Computed values

At the B3PW91 level, Ga₃InLa₄O₁₂ in P1̄, no. 2 (remark: doubtful: it includes the strain energy of another functional's geometry) shows an excess enthalpy over a mechanical mixture of Pnma LaInO₃ and Pnma LaGaO₃ of 15.36 meV per atom.

According to hybrid DFT (HSE06), GaIn₃La₄O₁₂ in P1̄, no. 2 has an excess enthalpy over a mechanical mixture of Pnma LaInO₃ and Pnma LaGaO₃ of 16.09 meV per atom.